DFT results

Si(111)–CH$_{3}$, one impact of a neutral 25 eV Ar atom, incident along the normal, on a line that passes 1.03 Å from H 2.3 Å above the top and 1.30 Å from H 2.3 Å above the top, slab temperature 0 K, depth below the host's uppermost atom (above it counts as negative)
functional: r2SCAN molecular dynamics
remark: one trajectory, not a mean
gain in potential energy (at 416.4 fs): 12.94 eV

Ge(100)-(2×1) surface with all dimers doubly occupied by Cl (one per dimer atom), recoil ejection of GeCl from the surface, one trajectory following a 10.4 eV kick to the entire GeCl group, 50° from the outward normal at a random open azimuth, 3 Ge-Ge bonds to the surface, Ge 2.03 Å beneath the uppermost atom, cell area 1.28 nm², 0 K
functional: r2SCAN molecular dynamics
gain in potential energy (at 19.91 fs): 1.70 eV
gain in potential energy (at 40.08 fs): 3.50 eV
gain in potential energy (at 61.48 fs): 3.88 eV
gain in potential energy (at 84.84 fs): 3.78 eV
gain in potential energy (at 106.15 fs): 3.73 eV
gain in potential energy (at 126.77 fs): 3.86 eV

fluorinated m-HfO$_{2}$($\bar{1}$11) (18.3 F nm⁻²) after 4.6 nm⁻² O → 2 F exchanges, one impact of a neutral 25 eV Ar atom, 0° off-normal, 0 K slab, initial line of flight 0.85 Å from F (z = 2.1 Å) and 1.61 Å from Hf (z = 2.9 Å), depth z positive into the slab from the outermost host atom
functional: r2SCAN molecular dynamics
remark: the total energy wasn't well conserved; one trajectory, not a mean
gain in potential energy (at 34.7 fs): 7.22 eV
gain in potential energy (at 39 fs): 7.23 eV
gain in potential energy (at 62.5 fs): 11.24 eV
gain in potential energy (at 110.1 fs): 15.38 eV
gain in potential energy (at 181.9 fs): 11.92 eV
gain in potential energy (at 223.9 fs): 10.30 eV

initially clean Mo(110) with 1.2 H atoms added per nm², recoil ejection of MoH from the surface, collective kick of the MoH unit (shared ligands in) along the surface normal, outward, 10 Mo–Mo and 2 H–Mo bonds to the surface, Mo at −1.11 Å relative to the highest atom, 0.84 nm² cell, 0 K, one 7.852 eV trajectory
functional: r2SCAN molecular dynamics
gain in potential energy (at 143.29 fs): 6.83 eV
gain in potential energy (at 186.95 fs): 7.01 eV
gain in potential energy (at 236.82 fs): 7.29 eV